Calculations on Tc at the Zr position (Tc_{Zr}) in m-zirconia (0 charge state, S = 3/2, symmetry close to C1) with HSE06 yield a net spin on all the O atoms of 0.50 electrons, a net spin on all the Tc atoms of 2.45 electrons and a net spin on all the Zr atoms of 0.05 electrons.